DFT results

Within DFT (PBE), orthorhombic Cd₂SnO₄ is found to have a calculated E_gap of 0.42 eV.
Within PET-OMat-S (machine-learned potential), ordered In₀.₂₅Ga₀.₇₅Sb in P4̄m2 (P4̄m2-ordered) is found to have a volume per atom of 31.6 A^3/atom.